First-principles data

SnGeS2Se2 (Cm), sheet, 2 layers by HSE06@PBE (remark: doubtful: the step to a band edge, which was taken from another method's bands, may not hold here) → theoretical smallest direct gap 1.022 eV
Hf₃ZrSn₄Te₁₆, 2D sheet by DFT (LDA) → formation energy -0.35 eV/atom
cubic Co (Fm3̄m), (1 1 0) slab, 3.7 Å thick film by DFT-PBE → net magnetic moment 1.77 μB/atom
rock-salt ZrN (Fm-3m), (001) surface, 6.8 Å film by DFT (LDA) → density of states within about 0.2 eV of the Fermi level 0.331 states/eV per atom
hexagonal RbTiPBr₂ (P6̄m2) by DFT-PBEsol → lattice constant a 4.177 Å, lattice constant c 9.568 Å, density 3.722 g/cm³, mean distance to the nearest neighbour 2.647 Å, shortest distance between two atoms 2.412 Å
rock-salt TiC, neutral vacancy on the Ti sublattice, 32-atom supercell by DFT-PBE → density of states within about 0.4 eV of the Fermi level 0.249 states/eV per atom
NbMoN2 (P-6m2) by DFT-PBEsol → volume 10.1 Å³/atom
orthorhombic Y₂O₃ (Pbcn), (0 1 0) slab, 8.7 Å thick film by PET-MAD-S 1.6 (machine-learned potential) → surface energy 1.68 J/m2; vs observed: Y2O3 (cubic, Ia-3): mean surface energy 1.66 J/m² (surface enthalpy)